Crystal	System	Theory	Remark	Result
an isolated pair of neutral Ga and Sn atoms	lowest electronic state found, relative to the separate atoms	scalar-relativistic r²SCAN	not checked against measurements	interaction energy at a separation of 1.3 Å 42.76 eV; interaction energy at a separation of 1.4 Å 27.41 eV; interaction energy at a separation of 1.5 Å 17.49 eV; interaction energy at a separation of 1.6 Å 10.95 eV; interaction energy at a separation of 1.8 Å 3.665 eV; interaction energy at a separation of 2 Å 0.441 eV
isolated Mo⁰–Te⁰ atom pair	ΔE = E_pair − ΣE_atom, lowest electronic state identified	scalar-relativistic CCSD(T)	not checked against measurements	interaction energy at a separation of 0.8 Å 622.1 eV; interaction energy at a separation of 0.9 Å 392.8 eV; interaction energy at a separation of 1 Å 258.1 eV; interaction energy at a separation of 1.1 Å 172.2 eV; interaction energy at a separation of 1.2 Å 115.2 eV; interaction energy at a separation of 1.3 Å 77.33 eV
isolated F⁰–Mg⁰ atom pair	ΔE = E_pair − ΣE_atom, lowest electronic state identified	scalar-relativistic Hartree-Fock	not checked against measurements	interaction energy at a separation of 0.1 Å 8219.6 eV; interaction energy at a separation of 0.15 Å 4266.3 eV; interaction energy at a separation of 0.2 Å 2583.1 eV; interaction energy at a separation of 0.25 Å 1681.4 eV; interaction energy at a separation of 0.3 Å 1127.4 eV; interaction energy at a separation of 0.35 Å 772.7 eV
isolated Y⁰–Tl⁰ atom pair	ΔE = E_pair − ΣE_atom, lowest electronic state identified	scalar-relativistic MP2	not checked against measurements; lacks spin-orbit coupling, which matters here; less sure, as one determinant describes the pair poorly	interaction energy at a separation of 2.2 Å 2.115 eV
an isolated pair of neutral V and Cr atoms	lowest electronic state found, relative to the separate atoms	scalar-relativistic ωB97M-V	not checked against measurements	interaction energy at a separation of 1.1 Å 26.42 eV; interaction energy at a separation of 1.2 Å 13.49 eV; interaction energy at a separation of 1.3 Å 6.406 eV; interaction energy at a separation of 1.4 Å 3.030 eV; interaction energy at a separation of 1.5 Å 1.494 eV; interaction energy at a separation of 1.6 Å 0.525 eV
isolated Pd⁰–I⁰ atom pair	ΔE = E_pair − ΣE_atom, lowest electronic state identified	scalar-relativistic PBE0	not checked against measurements	interaction energy at a separation of 0.8 Å 677.3 eV; interaction energy at a separation of 0.9 Å 429.6 eV; interaction energy at a separation of 1 Å 275.2 eV; interaction energy at a separation of 1.1 Å 174.9 eV; interaction energy at a separation of 1.2 Å 111.0 eV; interaction energy at a separation of 1.3 Å 70.68 eV
isolated Ni⁰–Re⁰ atom pair	ΔE = E_pair − ΣE_atom, lowest electronic state identified	scalar-relativistic LDA	not checked against measurements; lacks spin-orbit coupling, which matters here	interaction energy at a separation of 1.6 Å 2.072 eV; interaction energy at a separation of 1.8 Å -2.464 eV; interaction energy at a separation of 2 Å -3.822 eV
isolated O⁰–Ca⁰ atom pair	ΔE = E_pair − ΣE_atom, lowest electronic state identified	scalar-relativistic MP2	not checked against measurements; less sure, as one determinant describes the pair poorly	interaction energy at a separation of 0.8 Å 73.38 eV